Calculated properties

O-vacancy defect with H and F added, near the a-Al₂O₃/a-InGaZnO₄ heterointerface, 2.0 Å into the amorphous Al2O3 from interface 1 by DFT (r2SCAN) (remark: one site in one model; a lower structure may be missing; not checked against measurements) → binding energy (positive if bound) relative to a free H atom and a free F atom (charge +2 before and after) 8.49 eV, binding energy (positive if bound) relative to a free H atom and a free F atom (Fermi level at the VBM of amorphous InGaZnO4) 8.49 eV, binding energy (positive if bound) relative to a free H atom and a free F atom (Fermi level at mid-gap of amorphous InGaZnO4) 8.49 eV, binding energy (positive if bound) relative to a free H atom and a free F atom (Fermi level at the CBM of amorphous InGaZnO4) 8.49 eV
vacant oxygen site to which H and F have been added near the boundary between an amorphous SiO₂ film and the underlying amorphous InGaZnO₄ (model #2), 0.5 Å into the amorphous InGaZnO4 from interface 1 by HISS (remark: one site in one model; includes a wider rearrangement of the stack; not checked against measurements) → binding energy (positive if bound) relative to a free H atom and a free F atom (Fermi level at the CBM of amorphous InGaZnO4) 8.08 eV